Simulation summary

crystal	case	functional	remark	result
S_O near the amorphous HfO$_{2}$/MoS$_{2}$ monolayer heterointerface	at a depth of 0.9 Å in amorphous HfO$_{2}$ from interface 2, 3-fold coordinated by Hf	HSE06+D3(BJ)	one site in one model	net spin moment (charge state +6) 0.00 μB; length of the S atom's shortest bond, to O (charge state +6) 1.521 Å; intrinsic atomic orbital (IAO) charge of the S atom (charge state +6) 1.66 e
vacant Si site near the interface of Al$_{2}$O$_{3}$ on 4H-SiC(0001)	5.9 Å inside 4H-SiC from interface 1, where its Si face (0001) meets Al$_{2}$O$_{3}$, site bonded to 4 C	HSE06	one site in one model	net spin moment (charge state -2) 2 μB; shortest distance across the vacancy, C-C (charge state -2) 3.31 Å; largest Hirshfeld spin of one atom, on C (charge state -2) 0.54 μB
V_Si near the interface of SiO$_{2}$ on a strain-relaxed Si$_{0.5}$Ge$_{0.5}$(001) substrate	1.8 Å into the Si0.5Ge0.5 from interface 2, at a site bonded to 1 Ge + 1 O + 2 Si	HSE06	one site in one model; the defect moves or rebonds away from this site	net spin moment (charge state +1) 1 μB; shortest distance across the vacancy, O-Si (charge state +1) 1.66 Å; largest Hirshfeld spin of one atom, on Ge (charge state +1) 0.50 μB
an In vacancy near the interface of Al2O3 on In-terminated InP(001)	6.5 Å into the InP from interface 1, the upper cation-terminated (001) face of InP against Al2O3, at a site bonded to 4 P	HSE06	one site in one model	net spin moment (charge state -2) 1 μB; shortest distance across the vacancy, P-P (charge state -2) 3.62 Å; largest Hirshfeld spin of one atom, on P (charge state -2) 0.65 μB
a regular As-As bond with added H near the interface of Al2O3 on As-terminated In0.5Ga0.5As(001)	1.2 Å into the In0.5Ga0.5As from interface 2, the lower As-terminated (001) face of In0.5Ga0.5As against Al2O3	HSE06	one site in one model	net spin moment (charge state -1) 0.00 μB; length of the H atom's shortest bond, to As (charge state -1) 1.516 Å; intrinsic atomic orbital (IAO) charge of the H atom (charge state -1) -0.01 e
As vacancy near the Al$_{2}$O$_{3}$/In-terminated InAs(001) interface	5.1 Å into the InAs from interface 1, the upper cation-terminated (001) face of InAs against Al$_{2}$O$_{3}$, site bonded to 4 In	HSE06	one site in one model	net spin moment (charge state +1) 0.00 μB; shortest distance across the vacancy, In-In (charge state +1) 3.18 Å
interstitial C near the interface of amorphous Al2O3 on amorphous InGaZn4O7	1.3 Å into the amorphous Al2O3 from interface 2, bonded to 2 O + 1 Zn at charge +2, bonded to 1 Al + 1 In + 2 O at charge 0	HSE06	one site in one model	net spin moment (charge state 0) 0.00 μB; length of the C atom's shortest bond, to O (charge state 0) 1.444 Å; intrinsic atomic orbital (IAO) charge of the C atom (charge state 0) -0.19 e
hydrogen interstitial close to the amorphous La$_{2}$O$_{3}$/amorphous SiO$_{2}$ interface	z = 5.5 Å into a-La$_{2}$O$_{3}$ (z = 0 at interface 1), bonding neighbors: q = +2, 1 La + 1 O, and q = -1, 4 La	HSE06	one site in one model; the H stays a proton, with its electrons on the stack's own atoms	net spin moment (charge state 0) 1 μB; length of the H atom's shortest bond, to O (charge state 0) 0.987 Å; intrinsic atomic orbital (IAO) charge of the H atom (charge state 0) 0.28 e; largest Hirshfeld spin of one atom, on La (charge state 0) 0.27 μB
interstitially incorporated H close to where the SiO$_{2}$ film meets the Si(001) substrate in model 3	host a-SiO$_{2}$, depth from interface 1: 1.3 Å, bonded neighbors: 1 Si at q = +1, 1 Si at q = -1	HSE06	one site in one model; its rebonding leaves an atom further out short of a bond	net spin moment (charge state -1) 0.00 μB; length of the H atom's shortest bond, to Si (charge state -1) 1.488 Å; intrinsic atomic orbital (IAO) charge of the H atom (charge state -1) -0.18 e
indium substituting for hafnium near the interface of amorphous HfO$_{2}$ on amorphous In$_{3}$GaZn$_{2}$O$_{8}$	at a depth of 2.1 Å in amorphous HfO$_{2}$ from interface 2, 7-fold coordinated by O	HSE06	one site in one model	net spin moment (charge state -1) 0.00 μB; length of the In atom's shortest bond, to O (charge state -1) 2.129 Å; intrinsic atomic orbital (IAO) charge of the In atom (charge state -1) 1.17 e
one Br atom on free-standing monolayer h-BN with a four-atom hole (one N and its three neighbours) whose 6 rim atoms each carry one H	where it lands	r²SCAN+rVV10	-	net spin moment 1 μB
V_O+S near the SiO$_{2}$/4H-SiC polar-face interfaces	in a-SiO$_{2}$ 0.9 Å from interface 1, the Si-face 4H-SiC(0001)/a-SiO$_{2}$ interface	HSE06	one site in one model	net spin moment (charge state +1) 1 μB; length of the S atom's shortest bond, to Si (charge state +1) 2.123 Å; intrinsic atomic orbital (IAO) charge of the S atom (charge state +1) -0.05 e; largest Hirshfeld spin of one atom, on S (charge state +1) 0.57 μB
oxygen vacancy with incorporated fluorine near the interface between amorphous ZrO$_{2}$ and the amorphous SiO$_{2}$ beneath it	0.3 Å into the a-ZrO$_{2}$ from interface 1	HSE06	one site in one model	net spin moment (charge state +1) 0.00 μB; length of the F atom's shortest bond, to Si (charge state +1) 1.627 Å; intrinsic atomic orbital (IAO) charge of the F atom (charge state +1) -0.51 e
O vacancy with 2 N in place of 2 O beside it near the interface of amorphous HfO2 on monolayer WS2	1.1 Å into the a-HfO$_{2}$ from interface 1	HSE06+D3(BJ)	one site in one model; involves a charge at which two N have bonded as N2 or its anion	net spin moment (charge state +3) 1 μB; largest Hirshfeld spin of one atom, on N (charge state +3) 0.44 μB
Si on Ga's site with added H near the interface of Al2O3 on GaN(0001)	0.9 Å inside GaN from interface 1, Al$_{2}$O$_{3}$/GaN on the (0001) Ga face	HSE06	one site in one model; the passivant doesn't stay bonded at the defect	net spin moment (charge state +1) 1 μB; largest Hirshfeld spin of one atom, on H (charge state +1) 0.49 μB
(V_S + O) near the interface of monolayer MoS$_{2}$ with an overlying amorphous SiO$_{2}$ film	distance to interface 1 = 1.5 Å, in 1L-MoS$_{2}$	HSE06+D3(BJ)	one site in one model	net spin moment (charge state 0) 0.00 μB; length of the O atom's shortest bond, to Mo (charge state 0) 2.047 Å; intrinsic atomic orbital (IAO) charge of the O atom (charge state 0) -0.68 e
interstitial H near the interface of Si3N4 on Si(111)	3.1 Å into the amorphous Si3N4 from interface 2, bonded to 2 Si at charge +1, bonded to 1 Si at charge -1	HSE06	one site in one model; its depth differs with its charge	net spin moment (charge state -1) 0.00 μB; length of the H atom's shortest bond, to Si (charge state -1) 1.455 Å; intrinsic atomic orbital (IAO) charge of the H atom (charge state -1) -0.14 e
an N vacancy near the interface of pseudomorphic Al0.5Ga0.5N on GaN(0001)	3.5 Å into the Al0.5Ga0.5N from interface 1, the Ga face, (0001), of GaN against Al0.5Ga0.5N, at a site bonded to 2 Al + 2 Ga	HSE06	one site in one model	net spin moment (charge state +1) 0.00 μB; shortest distance across the vacancy, Ga-Ga (charge state +1) 3.13 Å
Ga_Si point defect near the interface of SiO$_{2}$ on Si$_{3}$N$_{4}$	site in the amorphous SiO$_{2}$ film, 1.1 Å off interface 2, bonds to 1 nitrogen and 3 oxygen	HSE06	one site in one model	net spin moment (charge state -1) 0.00 μB; length of the Ga atom's shortest bond, to O (charge state -1) 1.814 Å; intrinsic atomic orbital (IAO) charge of the Ga atom (charge state -1) 1.12 e
O vacancy close to the o-Hf$_{0.5}$Zr$_{0.5}$O$_{2}$(100)/a-Al$_{2}$O$_{3}$ heterointerface	at a depth of 5.1 Å in amorphous Al$_{2}$O$_{3}$ from interface 2, 3-fold coordinated by Al	HSE06	one site in one model	net spin moment (charge state +1) 1 μB; shortest distance across the vacancy, Al-Al (charge state +1) 3.20 Å; largest Hirshfeld spin of one atom, on Al (charge state +1) 0.45 μB
oxygen vacancy with incorporated sulfur near the interface between amorphous HfO$_{2}$ and the amorphous In$_{2}$O$_{3}$ beneath it	6.5 Å into the a-In$_{2}$O$_{3}$ from interface 1	HSE06	one site in one model	net spin moment (charge state 0) 0.00 μB; length of the S atom's shortest bond, to In (charge state 0) 2.488 Å; intrinsic atomic orbital (IAO) charge of the S atom (charge state 0) -0.40 e
one N atom on free-standing graphene with a divacancy whose 4 rim atoms are replaced by O	at the transition state for passing through	rev-vdW-DF2 on r²SCAN+rVV10 geometries	bonds of the sheet break open; the spin state depends on the k-mesh	net spin moment 0.00 μB
oxygen interstitial close to the amorphous Al$_{2}$O$_{3}$/amorphous InGaZnO$_{4}$ interface	5.0 Å from interface 2 in a-Al$_{2}$O$_{3}$, bonded to 1 O for q = +2 and to 3 Al for q = -2	HSE06	one site in one model; its depth differs with its charge	net spin moment (charge state +1) 1 μB; length of the O atom's shortest bond, to O (charge state +1) 1.300 Å; intrinsic atomic orbital (IAO) charge of the O atom (charge state +1) -0.17 e; largest Hirshfeld spin of one atom, on O (charge state +1) 0.48 μB
O interstitial near the Al$_{2}$O$_{3}$–Ge(001) interface	0.5 Å into the Ge from interface 2, the lower (001) face of Ge against Al2O3, bonded to 3 Ge at charge 0, bonded to 1 Al + 2 Ge at charge -2	HSE06	one site in one model	net spin moment (charge state 0) 0.00 μB; length of the O atom's shortest bond, to Ge (charge state 0) 1.851 Å; intrinsic atomic orbital (IAO) charge of the O atom (charge state 0) -0.78 e